Calculated properties

Task: estimate the DFT (r2SCAN) result for the (130) surface of BaCuScSe3 [Cmcm].
Answer: E_vac − E_VBM 4.1 eV

Task: estimate the r2SCAN+rVV10 result for the (10-14) surface of BaCaTe2 [R-3m].
Answer: E_vac − E_VBM 4.6 eV

Q: What does DFT (r2SCAN) give for the rhombohedral ScAl7O12 (01-18) surface [#148]?
A: The E_vac − E_VBM is 6.2 eV.

Q: What does DFT (r2SCAN) give for the orthorhombic Ta3O7Br (010) surface [#63]?
A: The E_vac − E_VBM is 7.4 eV.

Q: What does DFT (r2SCAN) give for the (100) face of jeppeite (potassium hexatitanate) [#12]?
A: The E_vac − E_VBM is 6.0 eV.

Q: What does DFT (r2SCAN) give for the orthorhombic CaAlBO4 (112) surface [#62]?
A: The E_vac − E_VBM is 5.5 eV.

Task: estimate the DFT (r2SCAN) result for the (10-10) surface of Li11N4H [P63mc].
Answer: E_vac − E_VBM 2.3 eV

Q: What does DFT (r2SCAN) give for the (101) face of monoclinic tantalum pentoxide (Ta2O5) [#15]?
A: The E_vac − E_VBM is 9.2 eV.

Q: What does DFT (r2SCAN) give for the (010) surface of SnSi2O5 [P21/c]?
A: The E_vac − E_VBM is 5.5 eV.

Q: What does DFT (r2SCAN) give for the monoclinic Ag2GaO3 (31-2) surface [#12]?
A: The E_vac − E_VBM is 5.9 eV.

Q: What does r2SCAN+rVV10 give for the (011) surface of Ti(NO3)4 [P21/c]?
A: The E_vac − E_VBM is 9.0 eV.

Q: What does DFT (r2SCAN) give for the hexagonal BaInGe4N7 (11-20) surface [#186]?
A: The E_vac − E_VBM is 5.7 eV.

Q: What does DFT (r2SCAN) give for the (100) face of orthorhombic lutetium pyrogermanate (Lu2Ge2O7) [#62]?
A: The E_vac − E_VBM is 7.1 eV.

Q: What does r2SCAN+rVV10 give for the half-Heusler LiMgAs (110) surface?
A: The E_vac − E_VBM is 4.8 eV.

Q: What does r2SCAN+rVV10 give for the orthorhombic CuInHfSe3 (010) surface [#63]?
A: The E_vac − E_VBM is 4.3 eV.

Q: What does r2SCAN+rVV10 give for the tetragonal BaAgZnAlTe4 (100) surface [#82]?
A: The E_vac − E_VBM is 5.5 eV.

Task: estimate the r2SCAN+rVV10 result for the orthorhombic ordered In0.5Al0.5P (120) surface [#33].
Answer: E_vac − E_VBM 5.7 eV

Task: estimate the DFT (r2SCAN) result for the rhombohedral Y6CrO12 (21-31) surface [#148] (no spin).
Answer: E_vac − E_VBM 5.9 eV

Q: What does DFT (r2SCAN) give for the orthorhombic Y2Po3 (001) surface [#70]?
A: The E_vac − E_VBM is 4.9 eV.

Q: What does DFT (r2SCAN) give for the cubic OsTeS (100) surface [#198]?
A: The E_vac − E_VBM is 5.0 eV.

Q: What does DFT (r2SCAN) give for the (010) surface of Li3Ga5N6 [Cm]?
A: The E_vac − E_VBM is 4.5 eV.

Task: estimate the DFT (r2SCAN) result for the (103) face of tetragonal lanthanum oxytelluride (La2O2Te) [#139].
Answer: E_vac − E_VBM 3.6 eV

Q: What does DFT (r2SCAN) give for the (101) surface of ZrO2 [P42/nmc]?
A: The E_vac − E_VBM is 7.3 eV.

Q: What does DFT (r2SCAN) give for the monoclinic YWSbO6 (001) surface [#13]?
A: The E_vac − E_VBM is 7.5 eV.